DFT results

Within GGA-PBEsol, TmMg3 (Pm-3m) is found to have a formation energy per atom of -0.03 eV per atom.
Within HSE06+D3(BJ), C7H8Te (P2_1) (remark: doubtful) is found to have a CBM effective mass of 2.29 m_0.